Simulation summary

formula; symmetry; method; result
VTl₂RbBr₆; R3̄; r2SCAN+U+rVV10; "V spin moment magnitude (with SOC) 1.85 Bohr magnetons; total spin magnetization with SOC 2.00 μB per formula unit"
PuYbGe₂O₇; C2; r2SCAN meta-GGA; "Yb spin moment magnitude (with SOC) 0.57 Bohr magnetons; Pu spin moment magnitude (with SOC) 3.95 Bohr magnetons"
UNBr; R-3m; r2SCAN+rVV10; "U spin moment magnitude (with SOC) 1.45 Bohr magnetons; total spin magnetization with SOC 1.87 μB per formula unit"
Au₁₁NiBa; C2/m; r2SCAN meta-GGA; Ni spin moment magnitude (with SOC) 0.56 Bohr magnetons
V₂Tl₅Cl₁₂; P1̄; r2SCAN+U+rVV10; V spin moment magnitude (with SOC) 1.51 Bohr magnetons
Pt₆PdFe₂; C2/m; r2SCAN meta-GGA; "Fe spin moment magnitude (with SOC) 3.48 Bohr magnetons; Pd spin moment magnitude (with SOC) 0.25 Bohr magnetons; Pt spin moment magnitude (with SOC) 0.29 Bohr magnetons; total spin magnetization with SOC 8.67 μB per formula unit"
Ba2CuIrO6; I4/mmm; r2SCAN+U; "Cu spin moment magnitude (with SOC) 0.71 Bohr magnetons; Ir spin moment magnitude (with SOC) 1.03 Bohr magnetons; O spin moment magnitude (with SOC) 0.18 Bohr magnetons"
FeTa₂B₂; P4/mbm; r2SCAN meta-GGA; Fe spin moment magnitude (with SOC) 2.19 Bohr magnetons
Al₈Mn₄U; I4/mmm; r2SCAN meta-GGA; "U spin moment magnitude (with SOC) 2.29 Bohr magnetons; Mn spin moment magnitude (with SOC) 2.85 Bohr magnetons; total spin magnetization with SOC 8.18 μB per formula unit"
RbYbS₂O₈; P2/c; r2SCAN meta-GGA; "Yb spin moment magnitude (with SOC) 0.85 Bohr magnetons; total spin magnetization with SOC 0.92 μB per formula unit"
PdHg₂TlF₈; P1̄; r2SCAN meta-GGA; Pd spin moment magnitude (with SOC) 0.62 Bohr magnetons
GaMnIr₂; P4/mmm; r2SCAN meta-GGA; Mn spin moment magnitude (with SOC) 3.83 Bohr magnetons
Pt₄Cu₃O₁₂; Im3̄; r2SCAN meta-GGA; Cu spin moment magnitude (with SOC) 0.25 Bohr magnetons
CoMnHf₂; Fm3̄m; r2SCAN meta-GGA; "Mn spin moment magnitude (with SOC) 0.47 Bohr magnetons; Co spin moment magnitude (with SOC) 1.15 Bohr magnetons"
NpGa₂InI₆; R3; r2SCAN+U; "Np spin moment magnitude (with SOC) 3.74 Bohr magnetons; total spin magnetization with SOC 3.89 μB per formula unit"
TaPuO₆; C2/m; r2SCAN meta-GGA; Pu spin moment magnitude (with SOC) 1.06 Bohr magnetons